Computed values

When cleavage through a sheet of Ni on Ir sites in the (111) plane of Ir [Fm-3m] (3.91 Ni per nm² or 1 per 4 primitive cells of the plane, neutral cell, cut between atomic planes 2.22 Å apart) is calculated with DFT (r2SCAN) (remark: this method missed its lab check; r2SCAN probably overstates the clean faces' magnetism), the change in the relaxed work of separation per Ni atom (its segregation energy from the crystal to the new surface, negative if it embrittles) is 0.04 eV and the relative change in the relaxed work of separation (from the pure crystal's) is 0.5 %. When cleavage through a sheet of Ni on Co sites in the (111) plane of CoSi2 [Fm-3m] (fluorite-type structure, 2.05 Ni per nm² or 1 per 4 primitive cells of the plane, neutral cell, cut between atomic planes 1.53 Å apart, with Si outermost on both sides) is calculated with RPBE on rescaled r2SCAN geometries (remark: not checked against measurements), the change in the relaxed work of separation per Ni atom (its segregation energy from the crystal to the new surface, negative if it embrittles) is -0.11 eV, the relative change in the relaxed work of separation (from the pure crystal's) is -1.4 % and the relaxed work of separation (both faces together) is 2.59 J/m².